{"compound": "monoclinic AlGeNi2Si2", "space_group": "P2_1", "method": "MS1", "remark": "doubtful: it includes the strain energy of another functional's geometry", "formation energy [eV per atom]": -0.34}
{"compound": "L12 Fe3Ge", "system": "point defect Pt_Ge, 1-in-8 replacement", "method": "PBEsol", "lattice constant a [Å]": 3.598, "mean distance from the doped site to its 12 nearest neighbours [Å]": 2.574, "change in volume per atom [%]": 1.277}
{"compound": "trigonal FeMnNiPd(11-20) slab", "space_group": "P3m1", "system": "7.7 Å thick layer", "method": "PBEsol", "remark": "doubtful", "work function [eV]": 4.44}
{"compound": "tetragonal IrNiSn4(101) slab", "space_group": "P4/mmm", "system": "14.5 Å thick layer", "method": "vdW-DF-C09", "remark": "doubtful: it includes the strain energy of another functional's geometry", "surface energy [J/m²]": 0.96}
{"compound": "Mg2NiAu4", "space_group": "I4/mmm", "system": "neutral Ni vacancy, 28-atom cell", "method": "SOGGA", "density of states within about 0.4 eV of the Fermi level [states/eV per atom]": 0.355}
{"compound": "monoclinic GeNiV", "space_group": "P2_1/m", "method": "N12", "density of states within about 0.2 eV of the Fermi level [states/eV per atom]": 0.600}
{"compound": "Fe3Pt5Co2", "space_group": "P2/m", "method": "MACE-MPA-0 (machine-learned potential)", "shear modulus (Hill average) [GPa]": 96.17, "Young's modulus (Hill average) [GPa]": 251.2, "highest zone-centre vibration of the computed cell [cm⁻¹]": 204.9, "Poisson's ratio (Hill average)": 0.306, "longitudinal speed of sound in a polycrystal [km/s]": 4.778, "transverse speed of sound in a polycrystal [km/s]": 2.526}
{"compound": "orthorhombic MgNiO3(100) slab", "space_group": "Pnma", "system": "10.2 Å thick layer", "method": "HSE06", "computed smallest direct gap [eV]": 1.187}